First-principles data

B3 calcium telluride, at 1.5 GPa by TASK => theoretical E_g (direct) 4.821 eV
Zn2Hg2CdSe5 [I-4m2] by DSH => theoretical E_g (direct) 1.187 eV